Computed values

Crystal & Symmetry & System & Theory & Remark & Result \\
\hline
ordered Ba0.5Sr0.5PbO2 & Cmmm, orthorhombic & - & HSE06 & - & calculated band gap 1.02 eV \\
LaPdHg & P-62m, hexagonal & (10-10) slab, 20.0 Å film & PBEsol & - & density of states within about 0.2 eV of the Fermi level 0.744 states/eV per atom \\
ordered Sn0.8Ge0.2S0.9Se0.1 & P1, triclinic & neutral Sn_Ge (next to 5 S and 1 Se), 40-atom cell, from the pure elements & r2SCAN & doubtful: it includes the strain energy of another functional's geometry & defect formation energy -0.35 eV \\
ordered Y3In0.75Al0.25 & P4/mmm, tetragonal & neutral In_Y (site 5 of 5), 32-atom cell, from the pure elements & PET-OMAD-S (machine-learned potential) & - & defect formation energy -0.55 eV \\
La4N2Se3 & C2/c, monoclinic & Sb_Se (14-fold site), 1 in 12 & AM05 & doubtful: it includes the strain energy of another functional's geometry & substitution energy 3.42 eV \\
Ba4Bi2S & C2/m, monoclinic & (0 0 1) slab, 8.4 Å film & HSE06 & - & calculated band gap 0.91 eV \\
Sc4BiTe2Se & P2/m, monoclinic & - & r2SCAN & - & lattice constant a 7.141 Å; lattice constant b 4.096 Å; lattice constant c 7.142 Å \\
CrRu2 & C2/m & (100) surface, 13.9 Å film & r2SCAN & - & density of states within about 0.2 eV of the Fermi level 1.045 states/eV per atom \\
Sc3HfSn2C2 & P3m1, trigonal & neutral V_Sc (site 3 of 3), 32-atom cell & r2SCAN+SOC & - & density of states within about 0.4 eV of the Fermi level 0.351 states/eV per atom \\
Co3GaN & R-3m, rhombohedral & C_N, 1 in 7 & PBEsol+DMFT & - & largest lasting moment of a d shell in the paramagnet 0.480 μB; largest instantaneous moment of a d shell 1.490 μB \\
Sr2Pt4CuAl3 & P-4m2, tetragonal & In_Al (4-fold site), 1 in 12 & MS0 & - & density of states within about 0.4 eV of the Fermi level 0.432 states/eV per atom \\
ZnCr2Te4 & Fd-3m, cubic & neutral V_Zn, 28-atom cell, from the pure elements & HSE06 & doubtful: it includes the strain energy of another functional's geometry & defect formation energy 1.76 eV \\